Computed values

formula; symmetry; system; functional; result
trigonal ordered Mg0.5Cd0.5S0.5Se0.5; P3m1, No. 156; +3% (0001) biaxial strain, out-of-plane dimension fixed; DFT-r2SCAN; "lowest q = 0 optical phonon frequency ν_opt (minus sign if imaginary) 29.99 cm⁻¹; average ε∞ 4.842; directionally averaged long-wavelength refractive index 2.200"
hexagonal KTlS2; P-6m2, No. 187; -; DFT-PBEsol; "lowest q = 0 optical phonon frequency ν_opt (minus sign if imaginary) 71.85 cm⁻¹; average ε∞ 5.190; directionally averaged long-wavelength refractive index 2.278"
tetragonal Rh2AuAl; P4/mmm, No. 123; -; DFT-HSE06; lowest q = 0 optical phonon frequency ν_opt (minus sign if imaginary) 81.81 cm⁻¹
rhombohedral Y2Sc3In2N7; R3m, No. 160; -4.5% (0001) biaxial strain; PET-OMat-S (machine-learned potential); lowest q = 0 optical phonon frequency ν_opt (minus sign if imaginary) 63.27 cm⁻¹
rhombohedral ordered CdS0.75Se0.125Te0.125; R3m, No. 160; -; DFT-r2SCAN; lowest q = 0 optical phonon frequency ν_opt (minus sign if imaginary) 16.98 cm⁻¹
orthorhombic GaInNAs; Pmn21, No. 31; -1% (001) biaxial strain; DFT-r2SCAN; lowest q = 0 optical phonon frequency ν_opt (minus sign if imaginary) 74.34 cm⁻¹
TaW3; Immm; -; SevenNet-l3i5 (machine-learned potential); lowest q = 0 optical phonon frequency ν_opt (minus sign if imaginary) 114.5 cm⁻¹
cubic NbO (niobium monoxide); Pm-3m, No. 221; +1% [111] uniaxial strain; PET-OMat-S (machine-learned potential); lowest q = 0 optical phonon frequency ν_opt (minus sign if imaginary) 128.2 cm⁻¹
rhombohedral CuO (cupric oxide); R3m, No. 160; -; PET-OMAD-S (machine-learned potential); lowest q = 0 optical phonon frequency ν_opt (minus sign if imaginary) 47.79 cm⁻¹
cubic CdPtNiPb; F-43m, No. 216; -; DFT-r2SCAN; lowest q = 0 optical phonon frequency ν_opt (minus sign if imaginary) 60.91 cm⁻¹
orthorhombic ordered MgZn0.5Cd0.5PtO4; Imm2, No. 44; +1% [010] uniaxial strain; DFT-r2SCAN; "lowest q = 0 optical phonon frequency ν_opt (minus sign if imaginary) 113.9 cm⁻¹; average ε∞ 4.966; directionally averaged long-wavelength refractive index 2.228"
tetragonal PdNiGe; P4/nmm, No. 129; +0.5% [110] uniaxial strain; PET-OMat-S (machine-learned potential); lowest q = 0 optical phonon frequency ν_opt (minus sign if imaginary) 91.75 cm⁻¹
BaAgIn2Ge; Imm2; -; DFT-HSE06; lowest q = 0 optical phonon frequency ν_opt (minus sign if imaginary) 27.30 cm⁻¹
tetragonal CoRh2Pd; I-4m2, No. 119; -; DFT-r2SCAN; lowest q = 0 optical phonon frequency ν_opt (minus sign if imaginary) 147.7 cm⁻¹
tetragonal Nb7Cu; P4/mmm, No. 123; -; DFT-HSE06; lowest q = 0 optical phonon frequency ν_opt (minus sign if imaginary) 79.69 cm⁻¹
L12 Fe3Ge; -; +0.8% (001) biaxial strain; SevenNet-l3i5 (machine-learned potential); lowest q = 0 optical phonon frequency ν_opt (minus sign if imaginary) 117.1 cm⁻¹